r²SCAN predicts that the (0 0 1) face of LaBi2O4Br (P4/mmm) has an ionization potential (IP) of 6.98 eV. r²SCAN predicts that the (010) surface of PbUO2(SeO3)2 (Pmc21) has an ionization potential (IP) of 6.33 eV.